DFT results

[r²SCAN] Pca2₁ Hf0.5Zr0.5O2 with 12.5% Ti on the cation sites, coherent with the (111) plane of the polar phase at +2% biaxial strain, in its own most stable orientation, one SQS supercell (Hf14Zr14Ti4O64) (remark: not checked against measurements): energy relative to the polar Pca21 film = 0.0 meV per formula unit